{"compound": "bare Cu2O(111) surface", "system": "surface O atom (bonded to 2 Cu, and to Si of the adsorbate; 0.1 Å above the adsorbate-free surface's top heavy atom) beside reacted Si2H6 (split into SiH3 (on Cu and O) and SiH3 (on Cu)), adsorbate coverage of 0.81 per nm²", "method": "r2SCAN ΔSCF on r2SCAN+rVV10 geometries", "remark": "its lab check passed, but had no case like this; another termination may be more stable; the surface is metastable, as it has a lower form; includes a rearrangement of the slab; other products may be lower", "O 1s BE (vs. E_vac of the adsorbate-free surface, one-point calibration to experiment) [eV]": 536.28, "E_B(O 1s) − E_B(substrate O 1s) [eV]": 0.54, "initial-state contribution to the O 1s core-level shift relative to the substrate peak [eV]": -0.25, "final-state term of ΔE_B(O 1s) relative to the substrate peak [eV]": 0.79}
{"compound": "bare GaAs(110) surface", "system": "As atom (bonded to 3 H, and to Ga of the surface) of intact adsorbed AsH3, adsorbate coverage of 0.74 per nm²", "method": "PBEsol ΔSCF on r2SCAN+rVV10 geometries", "remark": "its lab check passed, but had no case like this", "E_B(As 3d5/2) − E_B(substrate As 3d5/2) [eV]": 2.22}
{"compound": "the gas-phase reaction NiCl2(NH2Me) → NiCl2 + MeNH2", "method": "a collision-limit estimate on CCSD(T)//PBE0-D3(BJ)", "remark": "not checked against measurements; the program warned about an electronic state", "upper bound on log10(k∞/s⁻¹) at 200 °C": 1.7, "upper bound on log10(k∞/s⁻¹) at 300 °C": 4.4, "upper bound on log10(k∞/s⁻¹) at 400 °C": 6.2}
{"compound": "amorphous InGaZnO_x (In/Ga/Zn molar ratio 3/1/1)", "system": "O atom (bonded to 3 In and 1 Zn; 3.40 Å from the defect) at an O vacancy holding one H (charge -1; as H on metal; the missing O was bonded to 3 In and 1 Ga; nearest metals Ga at 1.6 Å, In at 1.8 Å, In at 2.3 Å, In at 2.7 Å and In at 3.4 Å)", "method": "r²SCAN", "remark": "such values missed their lab check; a learned potential made the glass; metals trap two of the electrons, and in HSE06 such forms are almost never as stable as charge +1", "¹⁷O QCC (C_Q) [MHz]": -3.25, "electric field gradient asymmetry parameter": 0.84}